DFT results

[GGA-PBEsol] wolframite-type iron tungstate, -1% uniaxial strain along [001]: longest distance from W to its first shell of neighbours = 2.103 Å, mean transverse strain = 0.303 %
[GGA-PBEsol] ordered Hf0.5Ti0.5WMo (space group Imm2), +2% biaxial strain in the (001) plane: longest distance from W to its first shell of neighbours = 2.704 Å, strain normal to the (001) plane = -2.201 %
[rev-vdW-DF2] ordered W0.5Mo0.5S0.5Te1.5 (space group Imm2), -3% biaxial strain in the (010) plane: longest distance from W to its first shell of neighbours = 2.722 Å, strain normal to the (010) plane = 1.768 %
[r²SCAN] WGeSi (space group Cmcm), -1% biaxial strain in the (010) plane: longest distance from W to its first shell of neighbours = 2.729 Å, strain normal to the (010) plane = 0.415 %
[PBE+D3(BJ)] ordered W0.5Mo0.5SSe (space group Cm), +2.4% uniaxial strain along [001]: longest distance from W to its first shell of neighbours = 2.546 Å, mean transverse strain = -0.533 %
[GGA-PBEsol] NbWO4 (space group Cmmm), +2.4% biaxial strain in the (001) plane: longest distance from W to its first shell of neighbours = 2.046 Å, strain normal to the (001) plane = -1.573 %
[PBE+D3(BJ)] WMo2S6 (space group Cm), -1.5% biaxial strain in the (001) plane: longest distance from W to its first shell of neighbours = 2.393 Å, strain normal to the (001) plane = 0.814 %
[r²SCAN] ordered AlW0.5Mo0.5 (space group C2/m), -2% biaxial strain in the (001) plane: longest distance from W to its first shell of neighbours = 3.304 Å, strain normal to the (001) plane = 1.251 %
[r2SCAN+D3(BJ)] ordered W0.75Mo0.25S0.5Te1.5 (space group Pm), -2.4% uniaxial strain along [100]: longest distance from W to its first shell of neighbours = 2.816 Å, mean transverse strain = 0.836 %
[PBE+D3(BJ)] W2MoS6 (space group Cm), +2.4% biaxial strain in the (001) plane: longest distance from W to its first shell of neighbours = 2.422 Å, strain normal to the (001) plane = -0.649 %
[GGA-PBEsol] WMo2 (space group Fmmm): longest distance from W to its first shell of neighbours = 2.724 Å
[PBE+D3(BJ)] ordered W0.5Mo0.5S1.5Se0.5 (space group Cm), -3% biaxial strain in the (100) plane: longest distance from W to its first shell of neighbours = 2.514 Å, strain normal to the (100) plane = 1.622 %
[PBE+D3(BJ)] ordered W0.5Mo0.5S0.25Se1.75 (space group Cm), +0.75% biaxial strain in the (100) plane: longest distance from W to its first shell of neighbours = 2.547 Å, strain normal to the (100) plane = -0.288 %
[GGA-PBEsol] ordered WGe0.5Si1.5 (space group Cmmm), -3% uniaxial strain along [100]: longest distance from W to its first shell of neighbours = 2.675 Å, mean transverse strain = 0.655 %
[GGA-PBE] ordered W0.5Mo0.5N (space group Imm2): longest distance from W to its first shell of neighbours = 2.215 Å
[GGA-PBEsol] ordered W0.25Mo0.75Ru3 (space group Pmm2), -2% uniaxial strain along [001]: longest distance from W to its first shell of neighbours = 2.740 Å, mean transverse strain = 0.567 %